First-principles data

## C7H5I2NO2 (P-1)
rVV10 results
formation energy: -0.20 eV/atom

## Zr2BiN (P63/mmc)
AM05 results
remark: doubtful: it includes the strain energy of another functional's geometry
formation energy: -1.15 eV/atom

## FeSnSi2 (Cmcm)
r2SCAN-L results
remark: doubtful: it includes the strain energy of another functional's geometry
formation energy: 0.19 eV/atom

## Ag4InSnSb2 (P-4m2)
HSE06 results
remark: doubtful: it includes the strain energy of another functional's geometry
formation energy: 0.10 eV/atom

## Mg8Pt4Pd2LiZn (P2/m)
PET-MAD-S 1.6 (machine-learned potential) results
formation energy: -0.73 eV/atom

## ScPd6Pb2 (P-62m)
r2SCAN+rVV10 results
formation energy: -0.46 eV/atom

## Y3Au2Mg3 (P-62m)
PBEsol results
formation energy: -0.50 eV/atom

## ScAuGa (P-6m2)
MACE-MPA-0 (machine-learned potential) results
formation energy: -0.73 eV/atom

## Ba2HgAs2 (Cmc21)
PET-OMat-S (machine-learned potential) results
formation energy: -0.87 eV/atom

## PbTeS4 (P2/m)
LDA results
remark: doubtful: it includes the strain energy of another functional's geometry
formation energy: -0.08 eV/atom

## Hf2TaSi2 (P4/mbm)
PET-OMat-S (machine-learned potential) results
formation energy: -0.80 eV/atom

## Y3TiO6 (R3)
LDA results
remark: doubtful: it includes the strain energy of another functional's geometry
formation energy: -3.64 eV/atom

## SrTiF6 (R-3m)
PBEsol results
formation energy: -3.64 eV/atom

## TaMoIr2Co4 (Cmmm)
r2SCAN results
remark: doubtful: it includes the strain energy of another functional's geometry
formation energy: -0.15 eV/atom

## Ta2Cu3 (P4/nmm)
HSE06 results
remark: doubtful: it includes the strain energy of another functional's geometry
formation energy: 0.15 eV/atom

## Hf3Zr2Se7Te3 (P3m1)
vdW-DF-C09 results
remark: doubtful: it includes the strain energy of another functional's geometry
formation energy: -1.24 eV/atom